Computed values

Compound, Space group, Method, Shear modulus [GPa], Young's modulus [GPa], expt.
Ta3Ni2Si, Fd-3m, r2SCAN, 76, 204, -
AuGaAl, F-43m, r2SCAN, 31, 85, -
Te₆S₃O₂₀, Pm, r²SCAN+D4, 20, 51, -
La₆Zn₂O₆Te₂Se₃, I-4m2, r2SCAN, 37, 95, -
rubidium calcium fluoride, Pm-3m, r2SCAN, 30, 76, "shear modulus 27.28 GPa (cubic perovskite, 298 K, Hill average of measured single-crystal elastic constants, ultrasonic pulse)"
MgZrS₂, P6₃/mmc, r2SCAN, 70, 173, -
GdZr₃N₄, Pm-3m, r2SCAN, 156, 382, -
Be₃AsN, Pm-3m, r2SCAN, 85, 215, -